Simulation summary

According to r2SCAN+rVV10, C10H16Ag2I4N4 (P-1) has a mean Ag Bader volume of 22.2 Å3, a mean C Bader volume of 9.6 Å3, a mean N Bader volume of 11.3 Å3, a mean H Bader volume of 6.0 Å3 and a mean I Bader volume of 47.6 Å3.

At the r²SCAN level, YCuZnGe2 (I-4m2) shows a mean Y Bader volume of 16.3 Å3, a mean Cu Bader volume of 14.8 Å3, a mean Zn Bader volume of 14.3 Å3 and a mean Ge Bader volume of 21.1 Å3.

At the r2SCAN+rVV10 level, trigonal KInZrCl6 (P-31c) shows a mean K Bader volume of 21.8 Å3, a mean In Bader volume of 31.9 Å3, a mean Zr Bader volume of 11.7 Å3 and a mean Cl Bader volume of 34.3 Å3.

According to r²SCAN, orthorhombic La6RuAu5 (Immm) has a mean La Bader volume of 22.3 Å3, a mean Ru Bader volume of 28.3 Å3 and a mean Au Bader volume of 29.8 Å3.

At the r²SCAN level, monoclinic Ta3WMo (C2/m) shows a mean Ta Bader volume of 15.9 Å3, a mean W Bader volume of 19.4 Å3 and a mean Mo Bader volume of 17.7 Å3.

According to r²SCAN, monoclinic NaLi2Sb3S6 (C2/m) has a mean Na Bader volume of 9.4 Å3, a mean Li Bader volume of 4.0 Å3, a mean Sb Bader volume of 20.5 Å3 and a mean S Bader volume of 30.1 Å3.

According to r²SCAN, orthorhombic BaPdSi2 (Cmcm) has a mean Ba Bader volume of 24.8 Å3, a mean Pd Bader volume of 21.8 Å3 and a mean Si Bader volume of 20.9 Å3.

At the r²SCAN level, orthorhombic BaAg2Al5 (Immm) shows a mean Ba Bader volume of 25.9 Å3, a mean Ag Bader volume of 29.4 Å3 and a mean Al Bader volume of 16.2 Å3.